DFT results

formula  space group  system  theory  remark  result
YAG (Y3Al5O12)  Ia-3d  As on Al's site, on the 16a site with 6 O neighbours at a mean 1.92 Å  HSE06  the host's gap may be too narrow  (2+/0) CTL above the VBM 3.61 eV; (2+/0) CTL below the CBM 2.68 eV
gas-phase reaction Sc(OEt)3 → Sc(OH)(OEt)2 + C2H4  -  -  PBE0-D3(BJ)  not checked against measurements  enthalpy of activation at 298 K (one step) 273.5 kJ mol⁻¹; Δ‡S (one step, 298 K, 1 bar) 0 J/(mol K)
Mg-doped polar orthorhombic Hf$_{0.5}$Zr$_{0.5}$O$_2$ (Pca2₁) with Mg on 3.12% of cation sites and charge-compensating vacancies on 1.56% of O sites  -  lattice-matched to the polar phase's (001) plane under +2% biaxial strain, own minimum-energy orientation, cation disorder from a single Zr$_{16}$Hf$_{15}$MgO$_{63}$ SQS  r²SCAN+rVV10  -  average Bader charge per Mg atom 1.77 e; average Bader charge per Hf atom 2.73 e; average Bader charge per Zr atom 2.69 e; average Bader charge per O atom -1.36 e
O-vacancy defect near the interface between Al$_2$O$_3$ and GaN(0001)  -  4.8 Å into the amorphous Al2O3 from interface 1, the Ga face, (0001), of GaN against Al2O3, total charge 0, reaction: the O vacancy + H2 → 2 H on its cations  r²SCAN  one path at one site in one model; only H's modes are counted; not checked against measurements  vibrational zero-point term in the forward activation barrier for ¹H -0.053 eV; ΔE$_{ZPE}$‡ (forward, D) -0.038 eV; ΔE$_{ZPE}$,rev (H) -0.063 eV; ZPE(transition state) − ZPE(final state) for deuterium -0.044 eV; ZPE correction to the reaction energy (H) 0.009 eV; ΔZPE of reaction for D 0.007 eV
amorphous In2O3  -  O atom (bonded to 4 In; 3.28 Å from the defect) at interstitial H (charge -1; as a hydroxyl; nearest metals In at 2.6 Å, In at 2.7 Å, In at 2.7 Å, In at 2.8 Å and In at 2.9 Å)  HSE06 on r²SCAN geometries  such values missed their lab check; a learned potential made the glass; it may ionize in a larger cell; metals trap two of the electrons, and in HSE06 such forms are almost never as stable as charge +1  nuclear quadrupole coupling constant C_Q of ¹⁷O 1.67 MHz
dried amorphous SiO2, with strained, exposed Si and 1.4 free OH per nm²  -  reaction SiH4 → SiH3* + H* (opening one of the surface's Si-O bonds), 1.45 nm² cell, gas at 10 Pa  transition-state theory on rev-vdW-DF2//r²SCAN+rVV10  this method missed its lab check on sticking probabilities; one patch of a glass that a learned potential made; the product can fall back, so it assumes a further step that takes 1 s; the slab has a lower form  log10 of the site-normalised net rate (s⁻¹) at 150 °C, parallel reactions not considered -0.7; log10 of the site-normalised net rate (s⁻¹) at 250 °C, parallel reactions not considered -0.4; log10 of the site-normalised net rate (s⁻¹) at 350 °C, parallel reactions not considered -1.4; log10 of the site-normalised net rate (s⁻¹) at 450 °C, parallel reactions not considered -2.7
NH$_2$NH(ads) on F-precovered Rh(111) with an F areal density of 11.9 × 10^14 cm⁻²  -  simulation cell of 1.01 nm² in the surface plane  rev-vdW-DF2  -  shortest N–Rh bond length between adsorbate and surface 1.94 angstrom; longest nitrogen-hydrogen bond length in the adsorbate 1.08 angstrom; r(N–N) within the adsorbate 1.25 angstrom
an extra Na atom in hydrogenated amorphous silicon nitride (SiN:H) with 20% H  -  charge +1, Fermi level at mid-gap, mean over cells' lowest sites  r²SCAN  not checked against measurements; the glass is a bond-switching model; the guest binds to a flaw of the glass in some cells  formation energy with μ_Na = E(bulk Na) -1.04 eV; E$_{sol}$ vs. isolated Na atom -2.12 eV
the reaction Al(CH3CH(CH2)CH3)2Br* → Al(CH3CH(CH2)CH3)Br* + CH3CH(CH2)CH3* on Al-terminated γ-TiAl(110)  -  -  rev-vdW-DF2  this method puts whole depositions too far uphill  ΔE$_r$ (each adsorbed species calculated separately) -0.12 eV
the gas-phase reaction Ti(CF3)(NMe2)3 → Ti(NMe2)3 + CF3  -  -  ωB97M(2)//PBE0-D3(BJ)  -  DH_298 (bond dissociation enthalpy) 317.5 kJ mol⁻¹
F-covered Re(0001) (1.0 F atoms per nm² on the terrace)  -  etch step *ReF4 + *F → ReF5(g) (the Re is an adatom, and takes F from the terrace), lateral cell area of 1.05 nm²  transition-state theory on r²SCAN+rVV10  not checked against measurements; a higher saddle may lie on the way; the products lie above the transition state  log10(k/s⁻¹) for barrier crossing at 25 °C -0.4; log10(k/s⁻¹) for barrier crossing at 250 °C 5.1; log10(k/s⁻¹) for barrier crossing at 600 °C 8.0
Si(110) with a single hydrogen atom chemisorbed on each first-layer silicon atom  -  etch step (*Si)(*SiH)SiF2 + HF(g) → (*Si)SiF3 + *SiH2 (HF breaking the Si-Si chain bond; once the site has reacted with 1 HF), periodic slab with a lateral area of 1.25 nm²  r²SCAN+rVV10  -  ZPE(TS) − ZPE(adsorbed reactant) -0.11 eV; zero-point energy correction to the TS energy with respect to the isolated reactants -0.05 eV; ΔZPE for reactant adsorption 0.06 eV; ZPE correction to ΔE$_{rxn}$ (product relative to separated reactants) 0.06 eV
homogeneous gas-phase silylation step WF$_6$ + SiH$_4$ → W(SiH$_3$)F$_5$ + HF  -  -  PBE0-D3(BJ)//ωB97X-D3(BJ)  not checked against measurements  ΔH‡(298 K) relative to separated reactants on the singlet surface 202.8 kJ mol⁻¹
hydroxylated rutile SnO$_2$(110) with terminal OH at 4.7 nm⁻² and bridging OH at 4.7 nm⁻²  -  reaction O-H* + HfCl4 → O-HfCl3* + HCl (first ligand exchange), 1.29 nm² slab cell  transition-state theory on RPBE//r²SCAN+rVV10  r2SCAN+rVV10 missed its lab check on barriers; a higher saddle may lie on the way; a more strongly bound state lies off this path; sensitive to the slab's thickness; the products lie above the transition state  log10 of the rate coefficient in s⁻¹ for crossing the barrier out of the adsorbed state at 100 °C 4.9
CO$_2$ adsorbed on the β-Si$_3$N$_4$(0001) surface bearing 6.0 F and 6.0 NH groups per nm²  -  molecularly adsorbed at 0.67 per nm²  r²SCAN+rVV10  -  net charge of the adsorbed species by Bader partitioning 0.00 e; ΔE$_{vac}$ on adsorption 0.00 eV
unsupported 6-cation-layer (100) slab cleaved from ferroelectric o-ZrO$_2$ (Pca21)  -  polar axis [001], H$_2$O-covered surfaces (3 H$_2$O/26 Å² each)  LDA on r²SCAN+rVV10 geometries  not checked against measurements; some molecules are loosely bound and turn easily; sensitive to the arrangement of H  magnitude of the vacuum-level offset between the two faces 0.04 eV